PBEsol + Landauer transport run on Mn in place of Si at the (011) twin boundary in C54-phase TiSi2, 3.53 solute atoms per nm², with a the shortest axis and c the longest (remark: the same calculation in r2SCAN missed its lab check on pure metals' clean boundaries; what a magnetic solute adds depends strongly on the functional; the functionals differ on the solute's moment; may not be converged) finished: ΔRA relative to the clean boundary = 1.05 fΩ m², Sharvin-corrected specific resistance = 1.83 fΩ m², mean electron reflection probability = 52.8 %, area-normalised Landauer conductance, G/A = 0.2886 ×10¹⁵ S/m²
HSE06 run on w-AlN, As on the N site, charge +2, spin 1, about Cs symmetry, nucleus: As with 4 Al at 2.31 to 2.49 Å, part of the defect and with the most spin (remark: the isotropic part lacks core polarization; in a test radical the isotropic part was over 25% off the all-electron value) finished: isotropic part of the ⁷⁵As hyperfine interaction = 11.6 MHz, ⁷⁵As anisotropic hyperfine constant b (A∥ = a + 2b) = -105 MHz